Computed values

| Compound | Symmetry | Case | Theory | Remark | Result |
|---|---|---|---|---|---|
| cadmium telluride | - | diffusion of Cd-site Al via Cd vacancies, zinc-blende, singly negative | CCSD(T) embedded in RPA+ | this method missed its lab check | migration barrier (in all three dimensions) 1.66 eV |
| hexagonal BBaF₂GaO₃ | P6₃/m | (0001) slab, top layer GaBO₃, then F, from the bulk band edges | HSE06 hybrid DFT | - | ionization energy 8.58 eV |
| rutile germania | P4₂/mnm | F_O-V_Ge pair | HSE06 hybrid DFT | F_O–v_Ge(+1) can rearrange into a lower defect; the host may rearrange around F_O–v_Ge(+1); the host may rearrange around F_O–v_Ge(0); F_O–v_Ge can rearrange into a lower defect | transition level above valence band (+1/0) 1.21 eV; transition level below conduction band (+1/0) 2.53 eV |
| chalcopyrite AgGaSe2 | I-42d | Se vacancy | r²SCAN with HSE06 band edges | - | unpaired electrons (charge +2) 0.00; unpaired electrons (charge 0) 0.00; unpaired electrons (charge -1) 1 |